First-principles data

At the transition-state theory on HSE06-D3(BJ)//r²SCAN+rVV10 level, the reaction O-[C3H9Si]* + Ru(EtCp)(dmpd) → O-Ru(EtCp)* + [C3H9Si]dmpd (Ru(EtCp)(dmpd) = (2,4-dimethylpentadienyl)(ethylcyclopentadienyl)ruthenium) at a full inhibitor layer of (dimethylamino)trimethylsilane (bound by SiMe3(NMe2) + H* → SiC3H9* + C2H7N; 0.7 per nm²) on methylated amorphous SiO2 (a model of SiOCH), with 2.8 Si-CH3 and 1.4 OH per nm² (1.45 nm² cell, gas at 10 Pa) (remark: not checked against measurements; one patch of a glass that a learned potential made; the slab may have a lower form; with estimated vibrations) shows a log10 of the net rate per site in s⁻¹, ignoring competing reactions (150 °C) of -33.8, a log10 of the net rate per site in s⁻¹, ignoring competing reactions (250 °C) of -27.6 and a log10 of the net rate per site in s⁻¹, ignoring competing reactions (350 °C) of -23.4. At the transition-state theory on rev-vdW-DF2//r²SCAN+rVV10 level, the reaction SiMe2(NMe2)2 → SiMe2(NMe2)* + NMe2* (SiMe2(NMe2)2 = bis(dimethylamino)dimethylsilane) on amorphous Al2O3 with 7.2 OH per nm² (1.11 nm² cell, gas at 10 Pa) (remark: this method missed its lab check on sticking probabilities; a product has no bond to the surface, and might desorb; one patch of a glass that a learned potential made; other bonds change too; the product can fall back, so it assumes a further step that takes 1 s; the saddle covers only part of the step; the slab has a lower form; with estimated vibrations) shows a log10 of the net rate per site in s⁻¹, ignoring competing reactions (150 °C) of -11.9, a log10 of the net rate per site in s⁻¹, ignoring competing reactions (250 °C) of -10.6, a log10 of the net rate per site in s⁻¹, ignoring competing reactions (350 °C) of -9.8 and a log10 of the net rate per site in s⁻¹, ignoring competing reactions (450 °C) of -9.8. According to transition-state theory on HSE06-D3(BJ)//r²SCAN+rVV10, the reaction O-H* + Hf(MeCp)2Me(OMe) → O-Hf(MeCp)2(OMe)* + CH4 (Hf(MeCp)2Me(OMe) = methoxo(methyl)bis(methylcyclopentadienyl)hafnium) at a full inhibitor layer of aniline (bound by aniline + OH* → C6H6N* + H2O; 4.2 per nm²) on amorphous HfO2 with 6.7 OH per 100 Å² of surface (in-plane cell area 1.19 nm², pressure of the gas 10 Pa) (remark: not checked against measurements; a surface atom is drawn up, over an unknown barrier; from a constrained structure, not a true saddle; one patch of a glass that a learned potential made; the final products' energy is unknown; with estimated vibrations) has a log10 of the net rate per site in s⁻¹, ignoring competing reactions (150 °C) of -40.2, a log10 of the net rate per site in s⁻¹, ignoring competing reactions (250 °C) of -33.5 and a log10 of the net rate per site in s⁻¹, ignoring competing reactions (350 °C) of -28.9. According to transition-state theory on rev-vdW-DF2//r²SCAN+rVV10, the reaction [CH3O3S]* + MoO2Cl2 → Cl* + [CH3O3S]MoO2Cl at a full inhibitor layer of methanesulfonic acid (bound by MeSO3H + NH2* → CH3SO3* + NH3; 3.4 per nm²) on a-Si3N4 surface bearing 4.3 NH2 groups and 4.3 NH groups per nm² (in-plane cell area 1.16 nm², pressure of the gas 10 Pa) (remark: not checked against measurements; from a constrained structure, not a true saddle; its edge-sharing tetrahedra may be unusually reactive; one patch of a glass that a learned potential made; the slab has a lower form; with estimated vibrations) has a log10 of the net rate per site in s⁻¹, ignoring competing reactions (250 °C) of -18.0, a log10 of the net rate per site in s⁻¹, ignoring competing reactions (400 °C) of -14.2 and a log10 of the net rate per site in s⁻¹, ignoring competing reactions (550 °C) of -11.7. At the transition-state theory on optB88-vdW//r²SCAN+rVV10 level, the reaction Ru(tmm)(CO)3 → C7H5O3Ru* + H* (by C-H scission; Ru(tmm)(CO)3 = tricarbonyl(trimethylenemethane)ruthenium) at a full inhibitor layer of trimethoxy(propyl)silane (bound by Si(nPr)(OMe)3 → SiC5H13O2* + CH2O* + ½ H2; 2.0 per nm²), less one molecule per cell, on bare W(110) (1.48 nm² cell, gas at 10 Pa) (remark: not checked against measurements; the reference layer relaxed to a lower form; with estimated vibrations) shows a log10 of the net rate per site in s⁻¹, ignoring competing reactions (150 °C) of 4.2, a log10 of the net rate per site in s⁻¹, ignoring competing reactions (250 °C) of 4.2 and a log10 of the net rate per site in s⁻¹, ignoring competing reactions (350 °C) of 4.1. According to transition-state theory on r²SCAN+rVV10, the reaction SiH2(NEt2)2 → SiH2(NEt2)2* (between the inhibitors; SiH2(NEt2)2 = bis(diethylamino)silane) at a full inhibitor layer of (dimethylamino)trimethylsilane (bound by SiMe3(NMe2) → SiC5H14N* + ½ H2; 1.9 per nm²) on Ru(0001) (clean surface) (in-plane cell area 1.57 nm², pressure of the gas 10 Pa) (remark: not checked against measurements; from a constrained structure, not a true saddle; other bonds change too; the inhibitors move aside, over an unknown barrier; the top may be a constrained point on the way into the layer; with estimated vibrations) has a log10 of the net rate per site in s⁻¹, ignoring competing reactions (150 °C) of -5.2, a log10 of the net rate per site in s⁻¹, ignoring competing reactions (250 °C) of -4.8 and a log10 of the net rate per site in s⁻¹, ignoring competing reactions (350 °C) of -4.4. At the transition-state theory on optB88-vdW//r²SCAN+rVV10 level, the reaction MoCl5 → MoCl4* + Cl* at a full inhibitor layer of trimethoxy(propyl)silane (bound by Si(nPr)(OMe)3 + H* → SiC5H13O2* + CH4O; 2.0 per nm²) on amorphous TiO2 with 4.1 OH per 100 Å² of surface (in-plane cell area 1.46 nm², pressure of the gas 10 Pa) (remark: not checked against measurements; from a constrained structure, not a true saddle; one patch of a glass that a learned potential made; the product can fall back, so it assumes a further step that takes 1 s; the true top may be higher; with estimated vibrations) shows a log10 of the net rate per site in s⁻¹, ignoring competing reactions (250 °C) of 0.2, a log10 of the net rate per site in s⁻¹, ignoring competing reactions (400 °C) of -3.0 and a log10 of the net rate per site in s⁻¹, ignoring competing reactions (550 °C) of -5.0. According to transition-state theory on optB88-vdW//r²SCAN+rVV10, the reaction [C6H17N2Si]* + CoCp2 → C5H5* + [C6H17N2Si]Co(C5H5)* (CoCp2 = bis(cyclopentadienyl)cobalt) at a full inhibitor layer of bis(dimethylamino)dimethylsilane (bound by SiMe2(NMe2)2 → SiC6H17N2* + ½ H2; 0.7 per nm²) on Co(0001) (clean surface) (in-plane cell area 1.47 nm², pressure of the gas 10 Pa) (remark: not checked against measurements; the product can fall back, so it assumes a further step that takes 1 s; with estimated vibrations) has a log10 of the net rate per site in s⁻¹, ignoring competing reactions (150 °C) of -5.8, a log10 of the net rate per site in s⁻¹, ignoring competing reactions (250 °C) of -6.7 and a log10 of the net rate per site in s⁻¹, ignoring competing reactions (350 °C) of -7.7. According to transition-state theory on r²SCAN+rVV10, the reaction Ta(NMe2)5 → C10H29N5Ta* + H* (by C-H scission; Ta(NMe2)5 = pentakis(dimethylamido)tantalum) at a full inhibitor layer of acetic acid (bound by AcOH → C2H3O2* + ½ H2; 6.7 per nm²) on Cu(111) (clean surface) (in-plane cell area 1.48 nm², pressure of the gas 10 Pa) (remark: not checked against measurements; a higher saddle may lie on the way; a product has no bond to the surface, and might desorb; assumes that the H is carried off; the inhibitors move aside, over an unknown barrier; with estimated vibrations) has a log10 of the net rate per site in s⁻¹, ignoring competing reactions (150 °C) of -25.8, a log10 of the net rate per site in s⁻¹, ignoring competing reactions (250 °C) of -21.3 and a log10 of the net rate per site in s⁻¹, ignoring competing reactions (350 °C) of -18.1. According to transition-state theory on optB88-vdW//r²SCAN+rVV10, the reaction MoO2Cl2 → MoO2Cl* + Cl* at a full inhibitor layer of hexanethiol (bound by HexSH → C6H13S* + ½ H2; 5.6 per nm²) on TiN (100), bare (in-plane cell area 1.78 nm², pressure of the gas 10 Pa) (remark: not checked against measurements; from a constrained structure, not a true saddle; its electronic state is in doubt; other bonds change too; the inhibitors move aside, over an unknown barrier; the top may be a constrained point on the way into the layer; with estimated vibrations) has a log10 of the net rate per site in s⁻¹, ignoring competing reactions (250 °C) of -18.2, a log10 of the net rate per site in s⁻¹, ignoring competing reactions (400 °C) of -14.2 and a log10 of the net rate per site in s⁻¹, ignoring competing reactions (550 °C) of -11.7.